DFT results

- amorphous mixed oxide of indium, gallium and zinc in the atomic proportions 1:1:4, O atom (bonded to 1 Ga and 3 Zn at 1.90 to 2.13 Å), quenched structure 1, no defects: r2SCAN with semicore states (remark: such values missed their lab check; a learned potential made the glass) C_Q (e²qQ/h) of ¹⁷O -2.24 MHz
- a-InGaZnO₄, O atom (bonded to 2 Ga and 1 Zn; 3.25 Å from the defect) at an O vacancy (charge 0; the missing O was bonded to 1 Ga and 2 Zn; nearest metals Zn at 1.6 Å, Ga at 1.7 Å, Zn at 1.8 Å, Zn at 2.7 Å and Zn at 3.3 Å): HSE06 on r2SCAN geometries (remark: such values missed their lab check; a learned potential made the glass) C_Q (e²qQ/h) of ¹⁷O 5.31 MHz
- amorphous Ga-Zn oxide (Ga:Zn = 5:1), O atom (bonded to 2 Ga and 1 Zn; 3.62 Å from the defect) at interstitial H (charge -1; as a hydroxyl; nearest metals Zn at 2.4 Å, Ga at 2.4 Å, Ga at 2.9 Å, Ga at 3.1 Å and Ga at 3.6 Å): DFT (r2SCAN) (remark: such values missed their lab check; a learned potential made the glass; metals trap two of the electrons, and in HSE06 such forms are almost never as stable as charge +1; includes a lasting rearrangement of the glass) C_Q (e²qQ/h) of ¹⁷O -5.46 MHz, electric-field-gradient (EFG) asymmetry η 0.69
- amorphous In-Ga oxide (In:Ga = 2:1), O atom (bonded to 3 In at 2.06 to 2.17 Å), defect-free, quenched sample 2: HSE06 on r2SCAN geometries (remark: such values missed their lab check; a learned potential made the glass) C_Q (e²qQ/h) of ¹⁷O 4.52 MHz
- amorphous mixed oxide of indium, gallium and zinc in the atomic proportions 5:1:6, O atom (bonded to 1 Ga and 3 Zn at 1.82 to 2.10 Å), quenched structure 4, no defects: DFT (r2SCAN) (remark: such values missed their lab check; a learned potential made the glass) C_Q (e²qQ/h) of ¹⁷O 4.07 MHz, electric-field-gradient (EFG) asymmetry η 0.59
- amorphous mixed oxide of indium, gallium and zinc in the atomic proportions 4:2:3, O atom (bonded to 2 In and 2 Zn; 2.58 Å from the defect) at an O vacancy holding two H (charge 0; as two H on metals; the missing O was bonded to 3 In; nearest metals In at 1.9 Å, In at 2.2 Å, In at 2.3 Å, Zn at 2.9 Å and Zn at 3.2 Å): HSE06 on r2SCAN geometries (remark: such values missed their lab check; a learned potential made the glass) C_Q (e²qQ/h) of ¹⁷O 2.07 MHz
- amorphous mixed oxide of indium, gallium and zinc in the atomic proportions 1:3:6, O atom (bonded to 2 In and 1 Zn; 3.17 Å from the defect) at an O vacancy (charge +2; the missing O was bonded to 1 Ga and 3 Zn; nearest metals Zn at 2.2 Å, Ga at 2.5 Å, Zn at 2.6 Å, Zn at 2.7 Å and Zn at 3.4 Å): LAK on r2SCAN geometries (remark: such values missed their lab check; a learned potential made the glass) C_Q (e²qQ/h) of ¹⁷O 5.03 MHz
- amorphous In-Zn-O with In:Zn = 1:1, O atom (bonded to 2 In and 2 Zn at 1.90 to 2.29 Å), quenched structure 2, no defects: r2SCAN with semicore states (remark: such values missed their lab check; a learned potential made the glass) C_Q (e²qQ/h) of ¹⁷O 2.73 MHz
- amorphous mixed oxide of indium, gallium and zinc in the atomic proportions 2:1:2, O atom (bonded to 2 In and 2 Zn; to 2 In and 1 Zn without the defect; 2.94 Å from the defect) at an O vacancy holding two H (charge +2; as one H on metal and a hydroxyl; the missing O was bonded to 1 In, 1 Ga and 2 Zn; nearest metals Zn at 1.8 Å, Zn at 2.0 Å, Ga at 2.2 Å, In at 2.9 Å and Zn at 3.3 Å): HSE06 on r2SCAN geometries (remark: such values missed their lab check; a learned potential made the glass) C_Q (e²qQ/h) of ¹⁷O 3.37 MHz
- amorphous mixed oxide of indium, gallium and zinc in the atomic proportions 1:3:2, O atom (bonded to 1 In and 2 Ga; 3.63 Å from the defect) at an O vacancy (charge +2; the missing O was bonded to 3 Ga; nearest metals Ga at 1.9 Å, Ga at 1.9 Å, Ga at 2.4 Å, Zn at 2.7 Å and Zn at 3.1 Å): HSE06 on r2SCAN geometries (remark: such values missed their lab check; a learned potential made the glass) C_Q (e²qQ/h) of ¹⁷O 4.38 MHz
- amorphous In-Ga-Zn oxide (In:Ga:Zn = 4:1:1), O atom (bonded to 2 In and 2 Ga; 3.27 Å from the defect) at an O vacancy (charge 0; the missing O was bonded to 2 In and 2 Ga; nearest metals Ga at 1.5 Å, Ga at 1.7 Å, In at 2.3 Å, In at 2.4 Å and Ga at 3.4 Å): HSE06 on r2SCAN geometries (remark: such values missed their lab check; a learned potential made the glass; the structure isn't a minimum in HSE06) C_Q (e²qQ/h) of ¹⁷O 4.50 MHz
- amorphous In-Ga oxide (In:Ga = 1:1), O atom (bonded to 2 In and 1 Ga; 2.61 Å from the defect) at an O vacancy holding one H (charge -1; as H on metal; the missing O was bonded to 1 In and 2 Ga; nearest metals In at 1.5 Å, Ga at 1.7 Å, Ga at 2.7 Å, Ga at 3.5 Å and In at 3.7 Å): HSE06 on r2SCAN geometries (remark: such values missed their lab check; a learned potential made the glass; metals trap two of the electrons, and in HSE06 such forms are almost never as stable as charge +1) C_Q (e²qQ/h) of ¹⁷O 4.51 MHz
- amorphous mixed oxide of indium, gallium and zinc in the atomic proportions 2:2:1, O atom (bonded to 2 In and 1 Ga; 3.53 Å from the defect) at interstitial H (charge +1; as a hydroxyl; nearest metals Ga at 2.5 Å, Ga at 2.5 Å, In at 2.6 Å, Ga at 2.7 Å and In at 3.1 Å): DFT (r2SCAN) (remark: such values missed their lab check; a learned potential made the glass; the sign means little, as η is near 1) C_Q (e²qQ/h) of ¹⁷O -4.30 MHz, electric-field-gradient (EFG) asymmetry η 0.99
- amorphous mixed oxide of indium, gallium and zinc in the atomic proportions 1:1:2, O atom (bonded to 2 Ga and 1 Zn; 3.72 Å from the defect) at an O vacancy (charge 0; the missing O was bonded to 1 In, 1 Ga and 2 Zn; nearest metals Zn at 1.8 Å, Ga at 2.1 Å, In at 2.5 Å, Zn at 2.6 Å and Zn at 2.9 Å): DFT (r2SCAN) (remark: such values missed their lab check; a learned potential made the glass) C_Q (e²qQ/h) of ¹⁷O 4.35 MHz, electric-field-gradient (EFG) asymmetry η 0.43
- amorphous mixed oxide of indium, gallium and zinc in the atomic proportions 1:4:1, O atom (bonded to 2 Ga and 1 Zn; 3.57 Å from the defect) at interstitial H (charge -1; as a hydroxyl; nearest metals Ga at 2.4 Å, Ga at 2.4 Å, Ga at 2.4 Å, Ga at 2.5 Å and Ga at 2.8 Å): HSE06 on r2SCAN geometries (remark: such values missed their lab check; a learned potential made the glass; it may ionize in a larger cell; metals trap two of the electrons, and in HSE06 such forms are almost never as stable as charge +1) C_Q (e²qQ/h) of ¹⁷O 5.04 MHz
- a-In₂O₃, O atom (bonded to 3 In; to 4 In without the defect; 3.28 Å from the defect) at an O vacancy (charge 0; the missing O was bonded to 4 In; nearest metals In at 1.8 Å, In at 2.0 Å, In at 2.6 Å, In at 3.0 Å and In at 3.7 Å): LAK on r2SCAN geometries (remark: such values missed their lab check; a learned potential made the glass; it may ionize in a larger cell) C_Q (e²qQ/h) of ¹⁷O 3.80 MHz
- amorphous Ga-Zn-O with Ga:Zn = 1:5, O atom (neighbours Zn at 1.82 Å (which has 3 O), Zn at 2.00 Å (4 O), Zn at 2.06 Å (4 O), Zn at 2.16 Å (4 O); 2.46 Å from the defect) at an O vacancy (charge +2; the missing O was bonded to 4 Zn; nearest metals Zn at 2.1 Å, Zn at 2.3 Å, Zn at 2.3 Å, Zn at 2.4 Å and Zn at 2.9 Å): HSE06 on r2SCAN geometries (remark: such values missed their lab check; a learned potential made the glass) C_Q (e²qQ/h) of ¹⁷O -1.68 MHz, electric-field-gradient (EFG) asymmetry η 0.62
- amorphous In-Zn-O with In:Zn = 1:3, O atom (bonded to 1 In and 3 Zn; to 1 In and 2 Zn without the defect; 2.84 Å from the defect) at an O vacancy holding two H (charge +2; as one H on metal and a hydroxyl; the missing O was bonded to 1 In and 3 Zn; nearest metals Zn at 2.0 Å, Zn at 2.3 Å, Zn at 2.4 Å, In at 2.4 Å and Zn at 3.2 Å): LAK on r2SCAN geometries (remark: such values missed their lab check; a learned potential made the glass) C_Q (e²qQ/h) of ¹⁷O 3.17 MHz
- amorphous mixed oxide of indium, gallium and zinc in the atomic proportions 3:2:1, O atom (bonded to 4 In; 3.88 Å from the defect) at an O vacancy holding one H (charge -1; as H on metal; the missing O was bonded to 2 In and 2 Ga; nearest metals Ga at 2.0 Å, In at 2.1 Å, In at 2.2 Å, Ga at 2.2 Å and In at 3.5 Å): LAK on r2SCAN geometries (remark: such values missed their lab check; a learned potential made the glass; metals trap two of the electrons, and in HSE06 such forms are almost never as stable as charge +1) C_Q (e²qQ/h) of ¹⁷O 1.56 MHz
- amorphous mixed oxide of indium, gallium and zinc in the atomic proportions 3:1:1, O atom (bonded to 3 In; 3.80 Å from the defect) at an O vacancy (charge +2; the missing O was bonded to 3 In; nearest metals In at 2.1 Å, In at 2.2 Å, In at 2.3 Å, In at 3.2 Å and In at 3.3 Å): LAK on r2SCAN geometries (remark: such values missed their lab check; a learned potential made the glass) C_Q (e²qQ/h) of ¹⁷O 5.10 MHz
- amorphous Ga-Zn-O with Ga:Zn = 2:1, O atom (bonded to 2 Ga and 1 Zn; 2.98 Å from the defect) at an O vacancy (charge 0; the missing O was bonded to 3 Ga; nearest metals Ga at 1.4 Å, Ga at 1.6 Å, Ga at 2.3 Å, Ga at 3.4 Å and Zn at 3.4 Å): HSE06 on r2SCAN geometries (remark: such values missed their lab check; a learned potential made the glass) C_Q (e²qQ/h) of ¹⁷O 5.99 MHz
- amorphous mixed oxide of indium, gallium and zinc in the atomic proportions 10:1:1, O atom (bonded to 4 In; 2.93 Å from the defect) at interstitial H (charge -1; as a hydroxyl; nearest metals Zn at 2.3 Å, Ga at 2.4 Å, In at 2.6 Å, In at 2.6 Å and In at 2.9 Å): HSE06 on r2SCAN geometries (remark: such values missed their lab check; a learned potential made the glass; it may ionize in a larger cell; metals trap two of the electrons, and in HSE06 such forms are almost never as stable as charge +1; includes a lasting rearrangement of the glass) C_Q (e²qQ/h) of ¹⁷O -1.80 MHz
- amorphous mixed oxide of indium, gallium and zinc in the atomic proportions 3:1:2, O atom (bonded to 1 Ga and 3 Zn at 1.97 to 2.04 Å), quenched structure 2, no defects: DFT (r2SCAN) (remark: such values missed their lab check; a learned potential made the glass) C_Q (e²qQ/h) of ¹⁷O -2.15 MHz, electric-field-gradient (EFG) asymmetry η 0.10
- amorphous mixed oxide of indium, gallium and zinc in the atomic proportions 2:1:1, O atom (bonded to 1 In and 2 Ga; 2.64 Å from the defect) at interstitial H (charge -1; as a hydroxyl; nearest metals Ga at 2.5 Å, Ga at 2.6 Å, In at 2.7 Å, In at 2.7 Å and In at 2.8 Å): LAK on r2SCAN geometries (remark: such values missed their lab check; a learned potential made the glass; metals trap two of the electrons, and in HSE06 such forms are almost never as stable as charge +1; includes a lasting rearrangement of the glass) C_Q (e²qQ/h) of ¹⁷O 4.24 MHz
- a-Ga₂O₃, O atom (bonded to 3 Ga at 1.81 to 2.02 Å), quenched structure 1, no defects: HSE06 on r2SCAN geometries (remark: such values missed their lab check; a learned potential made the glass) C_Q (e²qQ/h) of ¹⁷O 5.51 MHz
- amorphous In-Zn-O with In:Zn = 1:5, O atom (bonded to 4 Zn; 2.96 Å from the defect) at interstitial H (charge -1; as a hydroxyl; nearest metals Zn at 2.4 Å, Zn at 2.4 Å, Zn at 2.6 Å, Zn at 2.8 Å and Zn at 2.9 Å): DFT (r2SCAN) (remark: such values missed their lab check; a learned potential made the glass; it may ionize in a larger cell; metals trap two of the electrons, and in HSE06 such forms are almost never as stable as charge +1; includes a lasting rearrangement of the glass; the sign means little, as η is near 1) C_Q (e²qQ/h) of ¹⁷O 1.61 MHz, electric-field-gradient (EFG) asymmetry η 0.98